According to r2SCAN+rVV10, Mo(NMe2)4 adsorbed on amorphous SiO2 with 2.1 OSiMe3 and 2.1 OH per nm² (coverage 0.69 per nm², intact) (remark: not checked against measurements; one small patch, and a learned potential made the glass; the surface is metastable, as it has a lower form) has an adsorption energy (negative if bound) of -0.73 eV.